Calculated properties

[ωB97X-D3(BJ)] protolytic elimination of CH4 from Pt(CH3)2(CO)2 + HI to form Pt(CH3)I(CO)2 in the gas phase: Pt-I distance (new bond, first product) = 2.59 angstrom, Mayer bond order between the newly bonded Pt and I atoms in the first product = 0.80, Pt Hirshfeld charge (first product) = 0.26 e, newly formed H–C bond distance in product 2 = 1.10 angstrom, H-C Mayer BO (bond formed, product 2) = 1.00